Q: What does EAM (force field) give for the (101) surface of Cu2Al5 (I4/mmm) (8.3 Å film)?
A: The specific surface energy is 1.18 J m-2.